First-principles data

GGA-PBEsol gives NaAgH₂O₂ (space group P2₁2₁2) (+1% uniaxial strain along [100]) a ΔE vs. the undeformed cell of 0.091 meV atom⁻¹ and a uniaxial stress (tension positive) of 0.423 GPa. CHGNet 0.3.0 (machine-learned potential) gives ScAlN₂ (space group C2/m) (+1% biaxial strain in the (001) plane) a ΔE vs. the undeformed cell of 2.083 meV atom⁻¹ and a direction-averaged in-plane stress σ_ip (positive for tension) of 3.338 GPa. SevenNet-l3i5 (machine-learned potential) gives MnBi (space group P6₃/mmc) (+2.4% biaxial strain in the (0001) plane, other dimensions held) a ΔE vs. the undeformed cell of 8.696 meV atom⁻¹ and a direction-averaged in-plane stress σ_ip (positive for tension) of 2.408 GPa. GGA-PBEsol gives MgCd₂ZnO₄ (space group Cm) (-1.5% uniaxial strain along [100]) a ΔE vs. the undeformed cell of 0.769 meV atom⁻¹ and a uniaxial stress (tension positive) of -1.135 GPa. PET-OMat-S (machine-learned potential) predicts that Mn₂SeTe (space group P-6m2) (-2.4% biaxial strain in the (0001) plane) has a ΔE vs. the undeformed cell of 4.582 meV atom⁻¹ and a direction-averaged in-plane stress σ_ip (positive for tension) of -1.219 GPa. rigid-ion Morse (force field) gives Sr₂MgGe₂O₇ melilite (+1% uniaxial strain along [001], other dimensions held) a ΔE vs. the undeformed cell of 0.422 meV atom⁻¹ and a uniaxial stress (tension positive) of 0.861 GPa. MACE-MPA-0+D3(BJ) (machine-learned potential) gives a sheet of GaSe (+1.2% biaxial strain in its plane) a ΔE vs. the undeformed cell of 2.575 meV atom⁻¹ and a mean in-plane stress (σ_xx + σ_yy)/2 (negative in compression) of 1.076 N/m. GGA-PBE gives RhCo2 (space group P-6m2) (+2% uniaxial strain along [0001]) (remark: doubtful) a ΔE vs. the undeformed cell of 4.857 meV atom⁻¹. GFN1-xTB (tight binding) gives ScTi₃C₄ (space group Cmmm) (-3% biaxial strain in the (010) plane) a ΔE vs. the undeformed cell of 26.75 meV atom⁻¹ and a direction-averaged in-plane stress σ_ip (positive for tension) of -15.38 GPa. GGA-PBEsol predicts that Al₂PAs (space group R3m) (-1.2% biaxial strain in the (0001) plane) has a ΔE vs. the undeformed cell of 3.503 meV atom⁻¹ and a direction-averaged in-plane stress σ_ip (positive for tension) of -2.141 GPa. PET-OMAD-S (machine-learned potential) gives Ti₃Ta₃Ru₄Cu₂ (space group P-3m1) (-2.4% biaxial strain in the (0001) plane) a ΔE vs. the undeformed cell of 16.91 meV atom⁻¹ and a direction-averaged in-plane stress σ_ip (positive for tension) of -7.771 GPa. MACE-MPA-0 (machine-learned potential) gives GaBN2 (space group P3m1) (+0.8% biaxial strain in the (0001) plane) a ΔE vs. the undeformed cell of 1.576 meV atom⁻¹ and a direction-averaged in-plane stress σ_ip (positive for tension) of 3.602 GPa.